Relaxed structures from a DFT study of the gas-phase reaction RuO4 + SiH3NHSiH3 → RuO3(N(SiH3)2)(OH); second reactant: a molecular model of an imide bridge, surface modeled: silicon nitride

They can include metastable forms and fragments. Learned potentials proposed many of the starting structures.

A free molecule (7 H, 1 N, 4 O, 1 Ru and 2 Si atoms, singlet), relaxed in ωB97X-D3(BJ):
15
pbc="F F F"
Ru -0.494 -1.207 0.8
O -1.998 -1.519 1.946
H -1.8 -1.219 2.847
O 0.056 -0.18 2.128
O 0.426 -2.544 0.705
O -1.766 -1.263 -0.424
Si 1.459 1.295 0.32
H 2.416 0.592 1.207
H 2.184 1.891 -0.828
H 0.771 2.375 1.069
N 0.311 0.145 -0.36
Si -0.289 0.354 -2.004
H -0.456 -0.965 -2.658
H -1.567 1.105 -2.028
H 0.746 1.14 -2.72

A free molecule (7 H, 1 N, 4 O, 1 Ru and 2 Si atoms, triplet), relaxed in ωB97X-D3(BJ):
15
pbc="F F F"
Ru -0.563 -1.218 0.812
O -1.842 -1.919 2.025
H -1.81 -1.438 2.865
O -0.787 0.396 1.444
O 0.763 -2.12 1.19
O -1.546 -1.662 -0.508
Si 1.652 1.12 0.269
H 2.087 0.546 1.558
H 2.775 1.124 -0.705
H 1.142 2.502 0.421
N 0.452 0.063 -0.48
Si -0.425 0.544 -1.936
H -0.51 -0.622 -2.842
H -1.759 1.052 -1.55
H 0.372 1.63 -2.563
